DFT results

A neutral Pd vacancy (next to 3 Au, 2 In, 3 Pd and 3 Sn) in Pd3AuInSn [P3m1] (36-atom cell) was studied in GGA-PBE, where its density of states within about 0.4 eV of the Fermi level equals 0.398 states/eV per atom.